Calculated properties

Compound; Symmetry; Case; Method; E_vac − E_CBM [eV]
Si; C2/m; (001) surface, 17.3 Å film, hydrogen-capped; LDA; 4.30
Ga2PAs(11-20) surface; P3m1; film 7.8 angstroms in thickness; HSE06@PBE; 3.53